orthorhombic HfMoB₂ (Amm2, #38) by r2SCAN meta-GGA => density ρ 10.78 g/cm^3, avg. NN distance rNN 2.121 Å, unit cell dimension a 3.162 Å, length of lattice vector b 3.264 Å, c-axis length 8.836 Å, avg. NN distance at the Hf site (7 neighbors) 2.467 Å
tetragonal WCoAl₅ (P4/mmm, #123) by r2SCAN meta-GGA => density ρ 6.069 g/cm^3, avg. NN distance rNN 2.504 Å, unit cell dimension a 4.066 Å, c-axis length 6.251 Å, avg. NN distance at the W site (12 neighbors) 2.780 Å
tetragonal ScTaP (P4/nmm, #129) by r2SCAN meta-GGA => density ρ 8.212 g/cm^3, avg. NN distance rNN 2.686 Å, unit cell dimension a 3.796 Å, c-axis length 7.212 Å, avg. NN distance at the Ta site (8 neighbors) 2.674 Å
MgZn3S3Se (R3m) by r2SCAN meta-GGA => density ρ 3.891 g/cm^3, avg. NN distance rNN 2.373 Å, unit cell dimension a 7.826 Å, c-axis length 9.548 Å, avg. NN distance at the Mg site (4 neighbors) 2.454 Å
orthorhombic La₂Ni₂Ga (Immm, #71) by DFT (PBEsol) => density ρ 7.837 g/cm^3, avg. NN distance rNN 2.695 Å, unit cell dimension a 4.293 Å, length of lattice vector b 5.417 Å, c-axis length 8.470 Å, avg. NN distance at the La site (15 neighbors) 3.240 Å
rhombohedral LaAlO₃ by r2SCAN meta-GGA => density ρ 6.513 g/cm^3, avg. NN distance rNN 2.027 Å, unit cell dimension a 5.368 Å, c-axis length 13.11 Å, avg. NN distance at the La site (6 neighbors) 2.604 Å [experiment: density 6.532 g/cm³ (perovskite, from unit-cell volume), a = 3.793 Å (perovskite, pseudocubic perovskite cell)]
TaPSe (Immm) by DFT (PBEsol) => density ρ 9.485 g/cm^3, avg. NN distance rNN 2.516 Å, unit cell dimension a 3.421 Å, length of lattice vector b 4.838 Å, c-axis length 12.31 Å, avg. NN distance at the Ta site (9 neighbors) 2.663 Å
tetragonal CrFe₂Si (I4/mmm, #139) by DFT (PBEsol) => density ρ 7.551 g/cm^3, avg. NN distance rNN 2.395 Å, Cr–neighbour distance averaged over the 8 closest atoms 2.395 Å
hexagonal InYAl (P6₃/mmc, #194) by r2SCAN meta-GGA => density ρ 5.548 g/cm^3, avg. NN distance rNN 2.887 Å, unit cell dimension a 4.679 Å, c-axis length 7.283 Å, avg. NN distance at the In site (3 neighbors) 2.702 Å
cubic BaSi₂, +1.2% equibiaxial strain in (001) by r2SCAN meta-GGA => density ρ 4.138 g/cm^3, avg. NN distance rNN 2.768 Å, shortest bond length from Si to its first coordination sphere 2.460 Å, distance from Si to its farthest first-shell neighbor 2.470 Å, strain along the (001) plane normal -0.939 % [experiment: unstrained BaSi2 (orthorhombic BaSi2 type, Pnma): density 3.68 g/cm³]
monoclinic ZrSnSe₂Te₂ (P2/m, #10) by r2SCAN+rVV10 => density ρ 5.812 g/cm^3, avg. NN distance rNN 2.786 Å, unit cell dimension a 6.550 Å, length of lattice vector b 3.872 Å, c-axis length 7.036 Å, angle β between the conventional lattice vectors a and c 94.13 °
monoclinic MgCd₂BeTe₄ (Pm, #6) by r2SCAN meta-GGA => density ρ 5.069 g/cm^3, avg. NN distance rNN 2.646 Å, unit cell dimension a 7.320 Å, length of lattice vector b 4.421 Å, c-axis length 7.779 Å, angle β between the conventional lattice vectors a and c 90.00 °
rhombohedral Mg₅S₄Se (R3m, #160) by HSE06 hybrid DFT => density ρ 2.333 g/cm^3, avg. NN distance rNN 2.461 Å, unit cell dimension a 4.043 Å, c-axis length 49.58 Å, avg. NN distance at the Mg site (4 neighbors) 2.478 Å
Co6Zn3Sn2Pb (Immm) by r2SCAN meta-GGA => density ρ 10.19 g/cm^3, avg. NN distance rNN 2.566 Å, unit cell dimension a 4.237 Å, length of lattice vector b 6.009 Å, c-axis length 12.73 Å, Sn–neighbour distance averaged over the 8 closest atoms 2.583 Å
tetragonal K₂N₃Br (P4/mbm, #127) by HSE06 hybrid DFT => density ρ 2.493 g/cm^3, avg. NN distance rNN 2.161 Å, unit cell dimension a 5.948 Å, c-axis length 7.536 Å, avg. NN distance at the K site (4 neighbors) 2.957 Å
rhombohedral Ta₂W₃ (R3̄m, #166) by r2SCAN meta-GGA => density ρ 18.31 g/cm^3, avg. NN distance rNN 2.767 Å, unit cell dimension a 4.543 Å, c-axis length 13.90 Å, avg. NN distance at the Ta site (8 neighbors) 2.785 Å
cubic RbTaF₆ (Fm3̄m, #225), under uniaxial strain of +2% in the [001] direction by r2SCAN meta-GGA => density ρ 2.953 g/cm^3, avg. NN distance rNN 2.020 Å, shortest bond length from Ta to its first coordination sphere 1.907 Å, distance from Ta to its farthest first-shell neighbor 1.908 Å, average strain perpendicular to the loading direction -0.106 %
cubic LiAgZn₂ (Fm3̄m, #225) by r2SCAN meta-GGA => density ρ 6.928 g/cm^3, avg. NN distance rNN 2.674 Å, unit cell dimension a 6.175 Å, avg. NN distance at the Li site (8 neighbors) 2.674 Å
cubic La₂PtPd (Fm3̄m, #225) by r2SCAN meta-GGA => density ρ 9.821 g/cm^3, avg. NN distance rNN 3.168 Å, unit cell dimension a 7.317 Å, avg. NN distance at the La site (8 neighbors) 3.168 Å
SrTiO3 (P21/m) by r2SCAN meta-GGA => density ρ 3.729 g/cm^3, avg. NN distance rNN 1.951 Å, unit cell dimension a 5.807 Å, length of lattice vector b 3.862 Å, c-axis length 7.836 Å, angle β between the conventional lattice vectors a and c 111.6 ° [experiment: SrTiO3 (Pm-3m): density 5.13 g/cm³ (synthetic)]
orthorhombic MoNi₃ (Pmmm, #47) by r2SCAN meta-GGA => density ρ 9.682 g/cm^3, avg. NN distance rNN 2.465 Å, unit cell dimension a 2.578 Å, length of lattice vector b 3.610 Å, c-axis length 5.013 Å, shortest interatomic distance involving Mo 2.506 Å
chalcopyrite LiInS₂ by r2SCAN meta-GGA => density ρ 3.380 g/cm^3, avg. NN distance rNN 2.448 Å, unit cell dimension a 5.704 Å, c-axis length 11.23 Å, avg. NN distance at the Li site (4 neighbors) 2.440 Å [experiment: LiInS2 (Pna21): density 3.52 g/cm³ (single crystal, as-grown, yellowish)]
monoclinic GaAl₄Sb₂N₃ (C2, #5) by r2SCAN meta-GGA => density ρ 4.711 g/cm^3, avg. NN distance rNN 2.080 Å, unit cell dimension a 10.95 Å, length of lattice vector b 4.689 Å, c-axis length 8.319 Å, angle β between the conventional lattice vectors a and c 130.1 °
tetragonal Hf₂MoNi (P4/mmm, #123) by r2SCAN meta-GGA => density ρ 12.48 g/cm^3, avg. NN distance rNN 2.803 Å, unit cell dimension a 3.271 Å, c-axis length 6.362 Å, avg. NN distance at the Ni site (14 neighbors) 2.988 Å